{"formula": "C", "sg": "Fd-3m", "case": "Na on C's site, charge 0, spin 3/2, about Td symmetry", "xc": "r²SCAN on HSE06 geometries", "remark": "such values missed their lab check; not corrected for spin contamination; values under 150 MHz may be the supercell's", "ZFS parameter D (spin-spin only) [MHz]": 0.00, "unsigned ZFS E value (electron spin dipolar term only) [MHz]": 0.00}